Computed values

Crystal, Space group, Case, Functional, Remark, Result
Σ9 (111)/(-1-15)[1-10] asymmetric tilt grain boundary in bcc Mo, -, -, PBEsol + Landauer transport, the same calculation in r2SCAN missed its lab check, resistance-area product 1.04 fΩ m²; R̄ (incident from (111) grain) 56.5 %; R̄ (incident from (-1-15) grain) 57.1 %; ballistic Landauer conductance per unit area 0.5452 ×10¹⁵ S/m²
monoclinic InGaZnO4, No. 10, "complex of F incorporated on the O sublattice and N incorporated on the O sublattice, Ga and Zn ordered in rows, charge +1, spin 1/2, on the O site with 2 Ga and 2 Zn at a mean 2.03 Å and the O site with 3 In and 1 Zn at a mean 2.12 Å, about Cs symmetry, nucleus: Ga with 4 O at 1.87 to 2.21 Å and 1 N at 1.92 Å, 1.92 Å from the atom with the most spin, mean of 2 alike", HSE06, the isotropic part lacks core polarization, isotropic hyperfine parameter a(⁶⁹Ga) -123 MHz; ⁶⁹Ga anisotropic hyperfine parameter b (A∥ = a + 2b) 1.48 MHz
"slab model of the monoclinic HfO2 (001) surface (P21/c, free-standing, 6 cation layers)", -, "26 Å² surface cell, 4 H2O added to each of the top and bottom faces", r²SCAN on r²SCAN+rVV10 geometries, the same calculation in r2SCAN+rVV10 missed its lab check, "surface energy (mean of both faces, relative to the crystal and free H2O at 0 K) -0.9 J m⁻²; binding energy per adsorbed H2O relative to the pristine film (negative for favorable binding) -1.116 eV"
"dried amorphous SiO2, with strained, exposed Si and 1.4 free OH per nm²", -, "reaction O-H* + HfCl4 → O-HfCl3* + HCl (first ligand exchange), periodic surface cell, 1.45 nm²", transition-state theory on HSE06-D3(BJ)//r²SCAN+rVV10, r2SCAN+rVV10 missed its lab check on barriers; a higher saddle may lie on the way; a lower path may exist; one patch of a glass that a learned potential made, "log10 r (r in s⁻¹ per free site), from the gas phase at 1 Torr and 400 °C 4.2; log10(k/s⁻¹) from the adsorbed state at 100 °C 1.8; log10(k/s⁻¹) from the adsorbed state at 200 °C 4.1; log10(k/s⁻¹) from the adsorbed state at 300 °C 5.6; log10(k/s⁻¹) from the adsorbed state at 400 °C 6.6"
Si(001)–SiO2 interface model 3, -, O atom (bonded to 2 Si at 1.63 to 1.65 Å with an angle of 129°; 1.6 Å from the defect's centre; 0.4 Å into the amorphous SiO2 from the interface) at a regular Si-Si bond with added 2 H (charge 0; 0.6 Å into the Si from the interface) in a stack, HSE06 ΔSCF, atoms' shifts narrowly missed their lab check; one small model of the interface; atoms move off their sites; a lower structure may be missing, O 1s core-level shift relative to the same atom in the defect-free structure -0.02 eV
Cu(P(CH3)3)(acac) adsorbed on Al-terminated θ-CuAl2(001), -, acac: acetylacetonate, RPBE//rev-vdW-DF2, the same calculation in rev-vdW-DF2 missed its lab check; a bond is so stretched that an adsorbate may be little more than its pieces, "ΔE_ads (negative for stable adsorption) -1.76 eV; formation energy referenced to solid Cu and gas-phase CH4, H2O, PH3 and H2 6.35 eV"
"Ga-doped Ge (Fd-3m, 8.1×10²⁰ cm⁻³, 1.85 at.% substitutional Ga)", -, "non-SOC calculation, ordered array of neutral impurities, host at its undoped r2SCAN lattice constants, conduction band edge defined at L", HSE06 on r²SCAN geometries, not checked against measurements, free holes per dopant 1
reaction Ni(dmap)* → Ni(CH3N(CH3)CH2C(CH3)O)* + H* on Ni-terminated δ-Ni2Si(100) (axes b < a < c), -, dmap: 1-dimethylamino-2-propoxide, harmonic transition-state theory on optB88-vdW//rev-vdW-DF2, the same calculation in rev-vdW-DF2 missed its lab check on barriers, "log10 of the forward rate coefficient in s⁻¹ at 200 °C 5.8; log10 of the forward rate coefficient in s⁻¹ at 300 °C 7.2; log10 of the forward rate coefficient in s⁻¹ at 400 °C 8.2; log10(k_rev/s⁻¹) at 300 °C, per site at unit coverages 9.6"
amorphous In-Ga oxide (In:Ga = 1:5), -, "O atom (neighbours Ga at 1.85 Å (which has 4 O), Ga at 1.90 Å (4 O), Ga at 1.96 Å (5 O); 2.46 Å from the defect) at an O vacancy holding two H (charge +1; as two H on metals; the missing O was bonded to 1 In and 3 Ga; nearest metals Ga at 2.1 Å, Ga at 2.3 Å, In at 2.3 Å, Ga at 2.9 Å and In at 3.6 Å)", HSE06 on r²SCAN geometries, a learned potential made the glass; the structure isn't a minimum in HSE06; this form is never the stable one in HSE06, isotropic hyperfine interaction constant of the ¹⁷O nucleus -21.9 MHz; ¹⁷O hyperfine tensor eigenvalue closest to zero -8.4 MHz; principal value of A(¹⁷O) with the second-largest magnitude -8.9 MHz; principal ¹⁷O hyperfine coupling constant of largest magnitude -48.4 MHz
hexagonal NbSi2, No. 180, "free-standing (10-10) nanofilm (thickness 0.37 nm), atomic layers: 5, termination: Si on both faces, as-cut spacing to next Si layer: 0.66 Å, temperature: 300 K, transport direction: [1-210], projection: atomic spheres", r2SCAN, -, fraction of the ballistic conductance carried by layer 1 from the top (Si) 8.0 %; fraction of the ballistic conductance carried by layer 2 from the top (Si) 3.3 %; fraction of the ballistic conductance carried by layer 3 from the top (Nb) 78.7 %; fraction of the ballistic conductance carried by layer 4 from the top (Si) 3.0 %; fraction of the ballistic conductance carried by layer 5 from the top (Si) 7.0 %
clean amorphous Al2O3 surface, -, "etch step HF(g) → F (on 1 Al) + H (on 1 O) (HF splitting its H-F bond, starting over Al and O), 1.11 nm^2 surface supercell", r²SCAN+rVV10, not checked against measurements; no saddle was found; one patch of a glass that a learned potential made; the barrier from the intact adsorbed state is unknown, E_TS − E_IS 0.00 eV
hexagonal HfOsSi, No. 189, r2SCAN-relaxed structure, LAK, -, Fermi velocity averaged over the Fermi surface 5.76 ×10⁵ m/s
pristine Ru(0001) compared to a-SiO2 with a surface OH density of 4.1 per nm², -, "initial uptake of tricarbonyl(2,3-dimethylbutadiene)ruthenium after the inhibitor acetic acid (100 Pa; a full layer wherever it stays), precursor pressure of 10 Pa", transition-state theory on rev-vdW-DF2//r²SCAN+rVV10 (no better than guessing on published processes), "this method missed its lab check on sticking probabilities; first steps on ideal surfaces, not a film's selectivity; one patch of a glass that a learned potential made; the slab has a lower form; this approach missed its lab check on selectivity; uptake on Ru(0001) is rough; uptake on SiO2 may be too high", base-10 logarithm of the uptake rate on Ru(0001) relative to SiO2 at 150 °C -14.5
the reaction Al(C2H5)F* → AlF* + C2H5* on Al/Rh-terminated RhAl(110), -, -, RPBE//rev-vdW-DF2, this method puts whole depositions too far uphill, "reaction energy E_rxn, non-interacting separate adsorbates 0.28 eV"
water-solvated [Pd(C3H2O4)(H2O)2] complex, -, "square planar, singlet, ligand bound by 2 carboxyl O; ligand, in any protonation state: malonate", ωB97M-V/SMD//B3LYP-D4 with no outer waters, -, Wiberg bond index between Pd and the carboxyl O of the ligand 0.43; WBI(Pd–OH₂) 0.26
gaseous Ta(NMe2)3, -, name: tris(dimethylamido)tantalum, ωB97M-V without VV10//ωB97X-D3(BJ), -, dipole moment 0.00 D
the aqueous cleavage of the W-O bond of WO2(OH)-OWO2OH (a cluster model of WO3) by Cl⁻, -, "3 further explicit waters, etchant at 1 mol/L, a path on which the metal first binds the new group", ωB97M-V/C-PCM//B3LYP-D4, "this method missed its lab check; the metal has fewer neighbors than in many solids, so may react far more easily than its film; the metal may hold too few waters; ωB97M-V's barriers on metals are below measured ones; forms with a further bridge, which can be much lower, were left out", Gibbs energy of activation at 25 °C taken as the largest increase from the reactants or any preceding minimum 54.3 kJ mol⁻¹; log10 of the pseudo-first-order Eyring rate constant per bond in s⁻¹ at 25 °C and 1 mol/L etchant 3.3
reaction SiH3OCH(CH2N(CH3)2)(CH3)* → SiH2OCH(CH2N(CH3)2)(CH3)* + H* on Ni/Si-terminated NiSi(010) (axes b < a < c), -, -, optB88-vdW//rev-vdW-DF2, not checked against measurements, "reaction energy E_rxn, non-interacting separate adsorbates -0.77 eV"
dissociation of Al(Me-amd)I* into Al(Me-amd)* and I* on Al/Sc-terminated Al3Sc(111), -, "Me-amd: N,N'-dimethylacetamidinate", optB88-vdW//rev-vdW-DF2, the same calculation in rev-vdW-DF2 missed its lab check, activation barrier relative to the adsorbed reactant 0.17 eV
"SiOCN glass (H atomic fraction 11%, model stoichiometry Si40O40N18C10H14)", -, "reaction Si-N + H2 → Si-H + H-N of one molecule with one Si-N bond, one site selected as typical, initial bond length 1.71 Å, attacked Si linked to 1 O and 3 N, leaving-group N to 3 Si at 117° and 135° to the bond being broken", PBE0-D3(BJ) on r²SCAN+rVV10 geometries, the glass is a bond-switching model; the attacked bond doesn't fully break, "calculated E_g (supercell, Γ, product state) 6.00 eV"
gas-phase dissociation Ti(C5Me5)(OMe)⁻ → Ti(C5Me5)⁻ + OCH3, -, -, ωB97M-V//ωB97X-D3(BJ), not checked against measurements; a ground state's spin is unsure; more diffuse functions might bind the anion more, ΔE of dissociation at 0 K 4.55 eV
the aqueous equilibrium [Ce(C2HO4)(H2O)7]²⁺ ⇌ [Ce(C2O4)(H2O)6]⁺ + H2O + H⁺, -, "ligand, in any protonation state: oxalate", PBE0-D3(BJ)/SMD//B3LYP-D4 with no outer waters and a literature proton hydration energy, the same calculation in ωB97M-V/SMD missed its lab check; the method's mean absolute error on like measurements is 4.1 log units, pKa (25 °C) -1.0
gaseous Rh(EtCp)(C2H4)2, -, name: (ethylcyclopentadienyl)bis(ethylene)rhodium, ωB97M-V//ωB97X-D3(BJ), -, E(cation//cation) − E(cation//neutral) -0.57 eV
antifluorite Rh2As, -, -, r²SCAN+SOC, not checked against measurements, "ballistic-limit conductance per cross-sectional area, current crossing the (001) plane 0.746 ×10¹⁵ S/m²; ballistic-limit conductance per cross-sectional area, current crossing the (110) plane 0.708 ×10¹⁵ S/m²; ballistic-limit conductance per cross-sectional area, current crossing the (111) plane 0.721 ×10¹⁵ S/m²; average Sharvin conductance per unit area over all plane orientations 0.722 ×10¹⁵ S/m²"